| Formula | Symmetry | Method | Volume [Å^3/atom] |
|---|---|---|---|
| potassium barium arsenide (KBaAs) | F-43m | CAM-B3LYP | 40.1 |